Computed values

LDA predicts that the (110) face of W<sub>3</sub>Si<sub>4</sub> (space group I4/mmm, #139) has a surface energy γ of 2.60 J/m².
r2SCAN predicts that the (0001) face of Fe<sub>6</sub>Ga (space group R-3m, #166) has a surface energy γ of 2.24 J/m².
r2SCAN gives the (331) face of W<sub>31</sub>Zn (space group Fm-3m, #225) a surface energy γ of 3.69 J/m².
r2SCAN gives Na2TlGdCl6 (space group P21) a mass density of 3.76 g/cm3, a formation energy with respect to competing phases of 20 meV atom⁻¹ and a cohesion energy of 3.73 eV per atom.
r2SCAN+rVV10 gives MnNb<sub>3</sub>Se<sub>8</sub> (space group P6<sub>3</sub>/mmc, #194) a mass density of 6.14 g/cm3 and a cohesion energy of 4.66 eV per atom.
r2SCAN+rVV10 gives berlinite (AlPO4) (space group P3121) a magnetic moment per atom of 0.00 Bohr magnetons per atom.
r2SCAN+rVV10 predicts that the (11-2) surface of SrLaO2(O2) (space group Cm) (remark: may be polar) has a surface energy γ of 0.78 J/m².
r2SCAN gives Lu<sub>4</sub>(Te<sub>4</sub>O<sub>10</sub>)(SO<sub>4</sub>)<sub>4</sub> (space group P-1, #2) a bulk modulus B<sub>0</sub> of 31 GPa.
r2SCAN predicts that cubic barium calcium tungsten oxide has a bulk modulus B<sub>0</sub> of 125 GPa.
r2SCAN predicts that L12 Mn3Sb (space group Pm-3m) has a volume per atom of 16.3 Å³/atom.
r2SCAN+rVV10 gives La<sub>3</sub>Cr<sub>2</sub>N<sub>6</sub> (space group I4/mmm, #139) a ΔE<sub>f</sub> of -1.27 eV per atom.
r2SCAN predicts that a dilute As impurity in Ta<sub>3</sub>C (space group R-3m, #166) has a solution energy of As on the C site of 2.06 eV, an enthalpy of solution of As substituting for C at the solubility limit of 3.66 eV and a volume change per As atom substituting for C of 13.3 Å^3.
r2SCAN predicts that Co<sub>4</sub>Al<sub>3</sub>Si (space group P4/mmm, #123) has a mass density of 6.45 g/cm3, a formation energy with respect to competing phases of 13 meV atom⁻¹, a cohesion energy of 4.81 eV per atom and a DOS at the Fermi level of 0.29 per eV per atom.
HSE06 gives Sr<sub>2</sub>Ti<sub>3</sub>Ta<sub>4</sub>O<sub>18</sub> (space group P2<sub>1</sub>/c, #14) a computed direct band gap of 4.68 eV.
r2SCAN gives the (111) face of ZrAuAl<sub>2</sub> (space group P4/mmm, #123) a surface energy γ of 1.66 J/m².
r2SCAN+rVV10 predicts that the (0001) face of aluminium sulphide (space group P-3m1, #164) has a surface energy γ of 0.13 J/m².